Simulation summary

Task: estimate the GGA-PBEsol result for AgIO₃ in Pna2₁.
Answer: ΔHf -0.28 eV atom⁻¹
As measured, AgIO3 (Pca21) has a formation enthalpy of -171.21 kJ/mol, or -0.35489 eV/atom.

Task: estimate the r²SCAN result for LiRh₆P₄ in P-6m2.
Answer: ΔHf -0.82 eV atom⁻¹

Q: What does r2SCAN+U give for Cs₂CoFe₂O₆ in I-42d?
A: The ΔHf is -1.56 eV atom⁻¹.

Q: What does r²SCAN give for NaPr₂RuO₆ in P2₁/c?
A: The ΔHf is -2.57 eV atom⁻¹.

Task: estimate the GGA-PBE result for NaBe₄As₃ in Cmcm.
Answer: ΔHf -0.22 eV atom⁻¹

Q: What does r2SCAN+rVV10 give for NaSrGdCl6 in P3?
A: The ΔHf is -2.65 eV atom⁻¹.

Task: estimate the r²SCAN result for Ag₂MnSnTe₄ in I-42m.
Answer: ΔHf -0.27 eV atom⁻¹

Q: What does r2SCAN+U give for ZnMnF₄ in P2/c?
A: The ΔHf is -2.78 eV atom⁻¹.

Task: estimate the GGA-PBE result for monoclinic KNH₂.
Answer: ΔHf -0.34 eV atom⁻¹
When it is measured, the formation enthalpy is -28.25 kcal/mol (298 K).

Task: estimate the r2SCAN+rVV10 result for SrHgCl₄ in I4₁/a.
Answer: ΔHf -1.87 eV atom⁻¹

Q: What does r²SCAN give for Gd₂YH₄ in P-3m1?
A: The ΔHf is -0.63 eV atom⁻¹.

Task: estimate the r²SCAN result for Yb2Pt3 in R-3m.
Answer: ΔHf -0.98 eV atom⁻¹